First-principles data

| crystal | symmetry | system | observed | method | remark | result |
|---|---|---|---|---|---|---|
| (103) orthorhombic Ca3TeSeS surface | Imm2 | - | - | r²SCAN+rVV10 | - | surface energy 0.5 J/m² |
| MoB4 | R-3m | (10-17) surface | - | r²SCAN+rVV10 | - | work function φ 5.0 eV |
| tetragonal intermetallic Zr3Os2Cd2 | I4/mmm | - | - | DFT (r2SCAN) | - | density ρ 10.78 g/cm³; decomposition energy (negative if stable) 34 meV/atom; atomization energy per atom 5.45 eV atom⁻¹; electronic DOS g(EF) 0.60 per eV per atom |
| orthorhombic calcium copper silicide Ca3Cu4Si2 | Cmmm | - | - | DFT-PBEsol | - | shear modulus G 29 GPa; elastic modulus 74 GPa |
| orthorhombic Be2TeSe | Pna21 | - | - | DD-r²SCANH with spin-orbit coupling | - | Eg^dir − Eg (DD-r2SCANH) 0.03 eV |
| (011) monoclinic intermetallic Nb10ZnAl4 surface | P2/m | - | - | DFT (r2SCAN) | - | surface energy 2.3 J/m² |
| Hg2Mo3I7Br | P-1 | - | - | r²SCAN+rVV10 | - | volume per atom 35 Å3/atom |
| (104) tetragonal intermetallic Ir4Sn5 surface | P-4c2 | - | - | DFT (r2SCAN) | - | surface energy 1.3 J/m² |
| Hf10Ta2Be4CdSi8Te4 | C2/m | - | - | r²SCAN+rVV10 | - | heat of formation -0.7 eV atom⁻¹ |
| tetragonal magnesium cadmium zinc selenide MgCdZn2Se4 | I-42m | - | - | HSEsol | - | calculated band gap 2.3 eV |
| hexagonal intermetallic Ce2Co3Ga | P63/mmc | - | - | DFT (r2SCAN) | - | highest magnetic moment on any atom 0.93 μB; saturation magnetization 0.00 T; magnitude of the spin polarization at the Fermi level 0.00 %; energy change from FM to the most stable non-FM ordering -6 meV per magnetic atom |
| Ti12GeW2O32 | C2 | - | - | r²SCAN+rVV10 | - | volume per atom 10 Å3/atom |
| (100) cubic tungsten nitride WN surface | Pm-3m | - | - | DFT (r2SCAN) | on the WN2 side of (100), O next to W, H to N and W | Ea(H2O* dissociation, r2SCAN) 0.50 eV; energy of the H2O dissociation transition state with the r2SCAN functional -0.48 eV |
| monoclinic BiCu2SbS4 | Cm | - | - | hybrid DFT (HSE06) | - | calculated band gap 1.4 eV |
| orthorhombic gallium aluminum fluoride Ga2AlF7 | Cmcm | - | - | hybrid DFT (HSE06) | - | calculated band gap 5.0 eV |
| trigonal chromium nitride Cr3N4 | P-3m1 | - | - | DFT (r2SCAN) | - | shear modulus G 180 GPa; elastic modulus 430 GPa |
| monoclinic Sc2Hf2ZrCoNi4Sn5 | C2 | - | - | DFT (r2SCAN) | - | density ρ 8.24 g/cm³; decomposition energy (negative if stable) 31 meV/atom; atomization energy per atom 5.01 eV atom⁻¹; electronic DOS g(EF) 0.42 per eV per atom |
| famatinite (Cu3SbS4) | - | - | band gap 0.74 eV (famatinite, 298 K) | hybrid DFT (HSE06) | - | calculated band gap 0.8 eV |
| (11-24) hexagonal Ga6Te5Se surface | P-62m | - | - | r²SCAN+rVV10 | - | surface energy 0.5 J/m² |
| triclinic calcium copper cobalt oxide Ca7Cu16CoO32 | P1 | - | - | r²SCAN+U | - | volume per atom 11 Å3/atom |
| orthorhombic intermetallic WNiBe | Imma | - | - | DFT (r2SCAN) | - | K0 261 GPa |
| monoclinic Ga6SnO10F2 | C2/m | - | - | rev-vdW-DF2 | - | volume per atom 11 Å3/atom |
| hexagonal Sc2Mo2AlC2Cl | P63/mmc | - | - | DFT-PBEsol | - | K0 150 GPa |
| triclinic LiMgScTeO6 | P1 | - | - | DFT (r2SCAN) | - | minimum swap energy ΔE_swap over pairs of unlike atoms 0.10 eV |